Computed values

trigonal Rb3Mn2SnCl9 (P-3m1); HSE; computed minimum direct band gap 3.96 eV; computed energy gap including spin-orbit interaction 3.65 eV
NiCO3 (Pna21); HSE; computed minimum direct band gap 4.97 eV
tetragonal MnSbF4 (I4_1/amd); r²SCAN+U; computed minimum direct band gap 0.95 eV; computed energy gap including spin-orbit interaction 0.89 eV
CsNa2TcO4 (I-42m); HSE; computed minimum direct band gap 2.94 eV